DFT results

When the etch reaction NiCl2(s) + 2 H2O(g) → Ni(OH)2(g) + 2 HCl(g) of bulk NiCl2 [R-3m] is calculated with r2SCAN+rVV10, the overall reaction energy per atom removed is 4.29 eV.
When the reaction In* + 3 F* + Hacac(g) → In vacancy + InF2(acac)(g) + HF(g) at a top In atom (originally bonded to 6 F) on (01-12) facet of InF3 (1.17 nm² slab cell) is calculated with r2SCAN+rVV10 (remark: this method missed its lab check on which materials etch), the overall reaction energy per atom removed is 4.13 eV.
When the etch reaction MgCl2(s) + Hacac(g) → MgCl(acac)(g) + HCl(g) of bulk MgCl2 [R-3m] is calculated with rev-vdW-DF2//r2SCAN+rVV10 (remark: only r2SCAN+rVV10 has a lab check's verdict), the overall reaction energy per atom removed is 1.79 eV.
We ran ωB97M-V//r2SCAN+rVV10 on the reaction Al* + 3 F* + SiCl4(g) → Al vacancy + AlF2Cl(g) + SiFCl3(g) at a top Al atom (originally bonded to 5 F) on (11-20)-oriented α-AlF3 (1.39 nm² slab cell) (remark: r2SCAN+rVV10 missed its lab check on which materials etch) and found that its overall reaction energy per atom removed is 3.74 eV.
We ran HSE06-D3(BJ)//r2SCAN+rVV10 on the reaction Zr* + 4 F* + 3 CH4(g) → Zr vacancy + ZrF(CH3)3(g) + 3 HF(g) at a top Zr atom (originally bonded to already come out onto the surface, 6.4 Å from its site, and has 6 F) on fluorine-terminated m-ZrO2(-111) with a F surface density of 18.0 nm⁻² (for a reconstructed variant of the surface, lateral cell area 1.33 nm²) (remark: r2SCAN+rVV10 missed its lab check on which materials etch; the surface has many rebuilt forms, and lower ones may exist; the surface is metastable, as it has a lower form) and found that its overall reaction energy per atom removed is 9.52 eV.
We ran RPBE//r2SCAN+rVV10 on the reaction Hf* + 4 F* + 2 Ga(NMe2)3(g) → Hf vacancy + HfF2(NMe2)2(g) + 2 GaF(NMe2)2(g) at a top Hf atom (originally bonded to 5 F and 1 O) on F-covered amorphous HfO2 (6.7 F atoms/nm²) (1.19 nm² slab cell) (remark: r2SCAN+rVV10 missed its lab check on which materials etch; one patch of a glass that a learned potential made; the surface is metastable, as it has a lower form) and found that its overall reaction energy per atom removed is 2.13 eV.
We ran rev-vdW-DF2//r2SCAN+rVV10 on the reaction Y* + 3 F* + 2 Hhfac(g) → Y vacancy + YF(hfac)2(g) + 2 HF(g) at a top Y atom (originally bonded to 8 F) on (010) facet of YF3 (1.66 nm² slab cell) (remark: r2SCAN+rVV10 missed its lab check on which materials etch) and found that its overall reaction energy per atom removed is 4.39 eV.
We ran rev-vdW-DF2//r2SCAN+rVV10 on the etch reaction LaF3(s) + 2 C2H6(g) → LaF(C2H5)2(g) + 2 HF(g) of bulk solid phase of LaF3 [P-3c1] (remark: only r2SCAN+rVV10 has a lab check's verdict) and found that its overall reaction energy per atom removed is 9.44 eV.
When the etch reaction AgCl(s) + Hacac(g) → Ag(acac)(g) + HCl(g) of bulk solid phase of AgCl [Fm-3m] is calculated with RPBE//r2SCAN+rVV10 (remark: only r2SCAN+rVV10 has a lab check's verdict), the overall reaction energy per atom removed is 1.86 eV.
When the reaction Ga* + 3 Htfac(g) → Ga vacancy holding 3 H + Ga(tfac)3(g) (tfac = trifluoroacetylacetonate) at a top Ga atom (originally bonded to 3 O) on clean β-Ga2O3(010) surface (1.37 nm² slab cell) is calculated with r2SCAN+rVV10 (remark: this method missed its lab check on which materials etch; the surface is metastable, as it has a lower form), the overall reaction energy per atom removed is -4.19 eV.
We ran r2SCAN+rVV10 on the reaction Sc* + 3 F* + Hacac(g) → Sc vacancy + ScF2(acac)(g) + HF(g) at a top Sc atom (originally bonded to 5 F) on 5-coordinated surface site of ScF3 (100) (1.62 nm² slab cell) (remark: this method missed its lab check on which materials etch; the vacancy's form may be peculiar to r2SCAN+rVV10) and found that its overall reaction energy per atom removed is 4.51 eV.
When the reaction Zn* + 2 F* + HCl(g) → Zn vacancy + ZnFCl(g) + HF(g) at a top Zn atom (originally bonded to 5 F) on (110) facet of ZnF2 (1.65 nm² slab cell) is calculated with HSE06-D3(BJ)//r2SCAN+rVV10 (remark: r2SCAN+rVV10 missed its lab check on which materials etch), the overall reaction energy per atom removed is 2.86 eV.
When the reaction Al* + 3 F* + 2 HCOOH(g) → Al vacancy + AlF(HCOO)2(g) + 2 HF(g) at a top Al atom (originally bonded to 2 O and 2 F) on F-covered amorphous Al2O3 (7.2 F atoms/nm²) (1.11 nm² slab cell) is calculated with r2SCAN+rVV10 (remark: this method missed its lab check on which materials etch; one patch of a glass that a learned potential made; the surface is metastable, as it has a lower form), the overall reaction energy per atom removed is 3.09 eV.
We ran RPBE//r2SCAN+rVV10 on the etch reaction 1/2 Y2O3(s) + 3 HCl(g) + pyridine(g) → YCl3(py)(g) + 1.5 H2O(g) (py = pyridine) of bulk solid phase of Y2O3 [Ia-3] (remark: only r2SCAN+rVV10 has a lab check's verdict) and found that its overall reaction energy per atom removed is -1.07 eV.
We ran ωB97M-V//r2SCAN+rVV10 on the etch reaction GaF3(s) + HNMe2(g) → GaF2(NMe2)(g) + HF(g) of bulk solid phase of GaF3 [R-3c] (remark: only r2SCAN+rVV10 has a lab check's verdict) and found that its overall reaction energy per atom removed is 2.96 eV.
When the reaction La* + 3 HCl(g) + PEt3(g) → La vacancy holding 3 H + LaCl3(PEt3)(g) at a top La atom (originally bonded to 6 O) on bare hexagonal La2O3(0001) (1.20 nm² cell) is calculated with HSE06-D3(BJ)//r2SCAN+rVV10 (remark: not checked against measurements), the overall reaction energy per atom removed is -2.42 eV.
We ran rev-vdW-DF2//r2SCAN+rVV10 on the etch reaction CuCl2(s) + 2 CH4(g) → Cu(CH3)2(g) + 2 HCl(g) of bulk solid phase of CuCl2 [C2/m] (remark: only r2SCAN+rVV10 has a lab check's verdict) and found that its overall reaction energy per atom removed is 4.47 eV.
When the reaction Co* + 2 Cl* + 2 pyridine(g) → Co vacancy + CoCl2(py)2(g) (py = pyridine) at a top Co atom (originally bonded to 5 Cl) on (10-14) facet of CoCl2 (1.49 nm² slab cell) is calculated with HSE06-D3(BJ)//r2SCAN+rVV10 (remark: not checked against measurements), the overall reaction energy per atom removed is 0.41 eV.
We ran r2SCAN+rVV10 on the etch reaction PbF2(s) + Hhfac(g) → PbF(hfac)(g) + HF(g) of bulk solid phase of PbF2 [Fm-3m] and found that its overall reaction energy per atom removed is 2.06 eV.
We ran r2SCAN+rVV10 on the reaction In* + 3 HCl(g) + CO(g) → In vacancy holding 3 H + InCl3(CO)(g) at a top In atom (originally bonded to 5 O) on bare bixbyite In2O3(111) surface (1.78 nm² slab cell) (remark: not checked against measurements; the last uptake includes an O atom's return to its site) and found that its overall reaction energy per atom removed is -1.70 eV.
We ran ωB97M-V//r2SCAN+rVV10 on the reaction Zr* + 4 F* + 4 SiI4(g) → Zr vacancy + ZrI4(g) + 4 SiFI3(g) at a top Zr atom (originally bonded to 6 F) on ZrF4 (β polymorph), (100) surface (1.54 nm² slab cell) (remark: r2SCAN+rVV10 missed its lab check on which materials etch) and found that its overall reaction energy per atom removed is 2.57 eV.
We ran RPBE//r2SCAN+rVV10 on the reaction Zn* + 2 HCl(g) + 2 PEt3(g) → Zn vacancy holding 2 H + ZnCl2(PEt3)2(g) at a top Zn atom (originally bonded to 3 O) on clean (10-10)-oriented slab of wurtzite ZnO (1.34 nm² slab cell) (remark: not checked against measurements) and found that its overall reaction energy per atom removed is -2.82 eV.
When the reaction Sr* + 2 F* + 2 H(Me2amd)(g) → Sr vacancy + Sr(Me2amd)2(g) + 2 HF(g) (Me2amd = N,N'-dimethylacetamidinate) at a top Sr atom (originally bonded to 7 F) on SrF2(111) (1.29 nm² cell) is calculated with r2SCAN+rVV10 (remark: this method missed its lab check on which materials etch), the overall reaction energy per atom removed is 7.64 eV.
When the reaction Ti* + 4 HCOOH(g) → Ti vacancy holding 4 H + Ti(HCOO)4(g) at a top Ti atom (originally bonded to 5 O) on bare anatase TiO2(101) surface (1.55 nm² slab cell) is calculated with HSE06-D3(BJ)//r2SCAN+rVV10 (remark: r2SCAN+rVV10 missed its lab check on which materials etch; the last uptake includes an O atom's return to its site), the overall reaction energy per atom removed is 0.00 eV.
When the reaction Zr* + 4 F* + 2 CH3OH(g) → Zr vacancy + ZrF2(OCH3)2(g) + 2 HF(g) at a top Zr atom (originally bonded to 6 F) on ZrF4 (β polymorph), (-111) surface (1.80 nm² slab cell) is calculated with r2SCAN+rVV10 (remark: this method missed its lab check on which materials etch), the overall reaction energy per atom removed is 3.58 eV.
When the reaction Hf* + 4 F* + 3 HBr(g) → HfFBr3(g) + 3 HF(g) at the added Hf atom (originally bonded to 6 F) on HfF4(100) with one added HfF4 unit (1.52 nm² cell) is calculated with r2SCAN+rVV10 (remark: this method missed its lab check on which materials etch), the overall reaction energy per atom removed is 2.67 eV.
When the reaction Co* + 2 PF3(g) → Co(PF3)2(g) at the added Co atom (originally bonded to 3 Co) on Co(0001) with an adatom (1.31 nm² cell) is calculated with RPBE//r2SCAN+rVV10 (remark: not checked against measurements), the overall reaction energy per atom removed is 0.94 eV.
We ran ωB97M-V//r2SCAN+rVV10 on the reaction Al* + 3 F* + 2 Hacac(g) → Al vacancy + AlF(acac)2(g) + 2 HF(g) at a top Al atom (originally bonded to 4 F and 2 O) on AlOF (amorphous) (for a reconstructed variant of the surface, lateral cell area 1.39 nm²) (remark: r2SCAN+rVV10 missed its lab check on which materials etch; one site of one small amorphous model) and found that its overall reaction energy per atom removed is 4.22 eV.
We ran HSE06-D3(BJ)//r2SCAN+rVV10 on the reaction Sn* + 4 F* + CH4(g) → Sn vacancy + SnF3(CH3)(g) + HF(g) at a top Sn atom (originally bonded to 5 O and 1 F) on fluorinated rutile SnO2(110), with 9.3 F per nm² (1.29 nm² cell) (remark: r2SCAN+rVV10 missed its lab check on which materials etch; sensitive to the slab's thickness) and found that its overall reaction energy per atom removed is 5.89 eV.
When the reaction Cu* + I* + HNMe2(g) → Cu vacancy + Cu(NMe2)(g) + HI(g) at a top Cu atom (originally bonded to 3 I) on CuI(110) (1.52 nm² cell) is calculated with ωB97M-V//r2SCAN+rVV10 (remark: r2SCAN+rVV10 missed its lab check on which materials etch; includes a rearrangement of the surface; the vacancy's form may be peculiar to r2SCAN+rVV10), the overall reaction energy per atom removed is 6.06 eV.